Calculated properties

Crystal & Space group & Method & ΔE$_{mix}$ vs. C2 AuSnAs and C2 AuGeAs [meV/atom] \\
\hline
Au$_2$SnGeAs$_2$ & P1 & DFT-HSE06 & 10.68 \\